## Y3CmS6 (P21/m)
r²SCAN results
atomic volume: 24 Å³/atom

## Sc$_{3}$SbSe$_{2}$ (C2/c)
r²SCAN results
atomic volume: 22 Å³/atom